Computed values

Crystal	Symmetry	Method	Remark	Formation energy per atom [eV per atom]
C₄H₄N₆S₅	No. 14	LDA	doubtful: it includes the strain energy of another functional's geometry	-0.07